Calculated properties

compound, case, method, remark, result
low-cristobalite SiO2(101) carrying 4.9 single silanol (≡Si–OH) sites per nm², "etch step (*O)SiF(CH3)2 + H2O(g) → *OH + SiF(CH3)2(OH)(g) (H2O breaking the last Si-O back bond), in-plane cell area of 1.63 nm²", HSE06-D3(BJ)//r2SCAN+rVV10, r2SCAN+rVV10 missed its lab check on barriers, activation barrier (from the adsorbed state) 1.60 eV; transition-state energy (relative to the separated reactants) 0.96 eV; reverse barrier (from the adsorbed products) 1.27 eV
hydrogen-terminated germanium (111) with one Ge-H bond per top-layer atom, "etch step (*Ge)SiH2F → *GeF + SiH2(g) (SiH2 leaving), in-plane cell area of 1.25 nm²", r2SCAN+rVV10, this method missed its lab check on barriers; a lower path may exist; other bonds change too; the products lie above the transition state; the saddle covers only part of the step, "activation barrier 2.80 eV; overall barrier (largest rise from any state to a later one, desorption included) 3.84 eV"